## amorphous InGaZnO4 of low density (5.24 g/cm³), Zn atom (bonded to 4 O at 1.87 to 2.10 Å), defect-free, quenched sample 7
LAK on r²SCAN geometries results
remark: such values missed their lab check; a learned potential made the glass
⁶⁷Zn NQCC (C_Q): -30.2 MHz

## Si3N4(0001) (β phase) covered by NH2 at 6.0 per nm² and NH at 6.0 per nm², etch step (*N)SiF3 + HCl(g) + H2O(g) → *NH + H2O(g) + SiClF3(g) (HCl breaking the last Si-N back bond, with H2O as the proton's relay; once the site has reacted with 2 HF; the site also has a dative bond), surface area of 1.50 nm² per cell
r²SCAN+rVV10 results
remark: other bonds change too; the reference surface relaxed to a lower form; the saddle covers only a later part of the step
Bader charge of the reacting Si atom at the transition state: 3.32 e
Bader charge of the reacting N atom at the transition state: -2.29 e
Bader charge of the reacting Cl atom at the transition state: -0.72 e
Bader charge of the reacting O atom at the transition state: -1.20 e

## Ag, Zr_Ag-V_Ag associate, in the lowest-energy configuration along its migration path
RPBE results
remark: a rival form or path lies close; the same calculation in PBEsol missed its lab check
lowest principal elastic dipole moment (positive sign: defect expands the lattice): -0.2 eV
intermediate eigenvalue of the elastic dipole tensor (positive for lattice expansion): -0.1 eV
largest eigenvalue of the defect force-dipole tensor (positive when the defect expands the lattice): -0.1 eV

## gas-phase dissociative ionization e⁻ + BH2(SiMe3) → BH(SiMe3)⁺ + H + 2 e⁻
PBE0-D3(BJ)//ωB97X-D3(BJ) results
remark: not checked against measurements
reaction threshold energy from thermochemistry at 0 K: 11.07 eV

## oxygen vacancy in amorphous In–Ga–Zn–O (In:Ga:Zn = 1:3:2), sample #8 (168 atoms), Fermi level at the CBM, relative to ½O2
HISS results
remark: a learned potential made the glass; not checked against measurements
formation energy of the energetically most favourable site, charge +2: 3.67 eV
formation energy of the energetically most favourable site, charge 0: 3.27 eV

## SiO2(101) (α-cristobalite, single SiOH: 4.9 nm⁻²), C atom (in C7H12HfN; bonded to 3 H and N; C-N 1.46 Å) of the adsorbed product of the step O-Hf(C5H5)(NMe2)2* + H2 → O-HfH(C5H5)(NMe2)* + HNMe2 (earlier: HfCp(NMe2)3 binds at O-H and loses NMe2 as HNMe2), surface coverage 0.61 nm⁻²
r²SCAN ΔSCF on r²SCAN+rVV10 geometries results
remark: its lab check passed, but had no case like this; the product may have lower forms
binding energy E_b of the carbon 1s level with respect to the vacuum level of the surface without adsorbates (calibrated to one measured line): 291.41 eV

## substitutional Pt at a site 4.6 Å below the Mo(100) surface
RPBE on rescaled rev-vdW-DF2 geometries results
remark: the same calculation in rev-vdW-DF2 missed its lab check on pure metals
ΔE_sub (Pt from Pt(s), Mo to Mo(s)): 0.19 eV

## scandium-doped wurtzite AlN (16.7% of cation sites), (0001) film, ε_xx = ε_yy = -3%, single SQS cell (Al40Sc8N48), single ferroelectric domain
LDA results
remark: not checked against measurements
elastic stiffness coefficient c11 (Voigt notation): 382 GPa
elastic stiffness coefficient c12 (Voigt notation): 182 GPa
elastic stiffness coefficient c13 (Voigt notation): 138 GPa
elastic stiffness coefficient c33 (Voigt notation): 360 GPa
elastic stiffness coefficient c44 (Voigt notation): 85 GPa